crystal  system  method  remark  infrared intensity (per cell, summed over both in-plane directions) [km/mol]
α-cristobalite SiO2(101) with 4.9 single silanols per nm²  band of the O-H stretch of hydrogen-bonded OH bonded to Si (the higher in wavenumber of 2 such; one mode per cell) at the reacting site before the step In-O-H* + HfCl4 → In-O-HfCl3* + HCl (earlier: InMe3 binds at O-H and loses Me as CH4, then H2O replaces the grafted group's Me with OH, releasing CH4 (twice)), 1.6 nm² cell  GGA-PBEsol  not checked against measurements; rough, from few k-points  720